## monoclinic Sn2S3Se (Cm), As-on-S substitution (site 3 of 3), 8.33% As doping
r2SCAN+D3(BJ) results
total magnetization of the cell: 1.002 μ_B
largest single-site spin moment (m_max): 0.246 μ_B

## LiCu3TiTe4 (P-43m), Mn substituting for Li, 1 in 4
r²SCAN results
total magnetization of the cell: 4 μ_B